1. delafossite PdCoO2: r²SCAN+SOC density of states within about 0.4 eV of the Fermi level 0.180 states/eV per atom
2. Sr2TiPd3As4 (P-4m2), barium replacing strontium (BaSr), 25% Ba substitution: TM density of states within about 0.4 eV of the Fermi level 0.504 states/eV per atom
3. Hf6CN5 (R-3): r²SCAN+SOC density of states within about 0.4 eV of the Fermi level 0.208 states/eV per atom
4. Co4Pt5Cu (P4/mmm), iron replacing cobalt (FeCo) (site 2 of 2), 25% Fe substitution: hybrid DFT (HSE06) (remark: doubtful: the cell isn't fully relaxed) density of states within about 0.4 eV of the Fermi level 0.305 states/eV per atom, spin polarisation near the Fermi level -30.86 %, net spin moment of the cell 12.08 μB, largest spin moment on one atom 3.691 μB